Computed values

Within DFT (PBEsol), the Si atom adsorbed on the Si-terminated C40-VSi₂(101̄0) surface (top atoms rearranged into the most stable geometry found in the bulk-terminated surface cell) (remark: not checked against measurements; its lowest form is Si vacancy plus 2 × Si adatom; this form of the face wouldn't be stable in equilibrium) is found to have an effective formation energy (against the bulk, stoichiometric crystal at 300 °C) of -0.20 eV.